Computed values

Compound; Space group; Theory; Remark; net magnetic moment μ [μB/atom]
Zr5O3; C2; r²SCAN; -; 0.00
In2W3Ti5; Pmmm; r²SCAN; -; 0.01
Nb2MnCoSi2; P-62m; r²SCAN; -; 0.14
trigonal Ge2Sb2Te5; -; rev-vdW-DF2; -; 0.00
Sc4As3; R-3m; r²SCAN+rVV10; -; 0.00
AlFeLiH6; P312; r²SCAN; -; 0.00
TaNF2; P-421m; r²SCAN+rVV10; -; 0.00
PdNi3Cr3; P63/mmc; r²SCAN; -; 0.71
Ga3LaO6; Pnma; r²SCAN; -; 0.00
Ta2HgSrO7; Imma; HSE; -; 0.00
TiGa2O2; C2221; r²SCAN; the magnetic order is undecided; 0.03
alpha-AlF3; R-3c; r²SCAN; -; 0.00
PO2; Cm; r²SCAN+rVV10; -; 0.00
NaCdAs; P4/nmm; r²SCAN; -; 0.00
Cu3WAs4; P63/mmc; r²SCAN+rVV10; -; 0.00
AlMn2Ge2; Cmce; r²SCAN; -; 1.01
WBiO4; P-1; r²SCAN+U; -; 0.00
LuBaRbTeO6; F-43m; r²SCAN; -; 0.00
Sr4SnRuO8; P4/mmm; r²SCAN; the magnetic order is undecided; 0.15
MgPtTe; F-43m; r²SCAN+rVV10; -; 0.00
Bi4In3ZnLi; P-42m; r²SCAN+rVV10; -; 0.00
Ga3ScO3; P-4m2; r²SCAN; -; 0.00
PdPt2Au; Pmma; r²SCAN; the magnetic order is undecided; 0.11
CuB2O4; I-42d; r²SCAN+U+rVV10; the magnetic order is undecided; 0.10